First-principles data

Within r²SCAN+rVV10, rhombohedral Sb₃As₂ (R3̄m, no. 166) is found to have a theoretical band gap with spin-orbit coupling of 0.00 eV.